Computed values

According to HSE, interstitial Fe in cubic diamond (carbon) (net charge: +1, unpaired electrons: 1) (remark: from a small supercell, whose images affect the defect strongly) has a minimum iron–carbon separation r_min of 1.72 angstrom, a k_stretch(Fe–C) for the nearest C of 28.6 eV/Å², an iron–carbon separation for the 2nd to 3rd closest neighbouring carbon atoms of 1.73 angstrom, a bond-stretching force constant between iron and each of its 2nd to 3rd closest carbon atoms of 25.3 eV/Å², a Fe–C distance (4th nearest C atom) of 1.82 angstrom and a k_stretch(Fe–C) for the 4th nearest C of 19.7 eV/Å². According to r²SCAN, Fe incorporated on the C sublattice in 3C-carborundum (off-site Fe (Fe_i-vacancy-like), q = +1, total spin moment 1 μB) has a d(Fe–C) for the 3rd closest C neighboring Fe or its starting site of 2.30 angstrom, a Fe–C stretching force constant for the 3rd nearest C among the neighbors of Fe and of its initial site of 2.1 eV/Å², a distance r(Fe–Si) to the 4th nearest Si (counting atoms neighbouring Fe or its site before relaxation) of 2.88 angstrom and a Fe–Si bond-stretching force constant (4th closest Si atom among the neighbours of Fe and of its original site) of -2.5 eV/Å².